Computed values

[r²SCAN] Ag5Sc6 [Immm]: Re εr at 633 nm wavelength = -2.9, ε2 at 633 nm = 8.1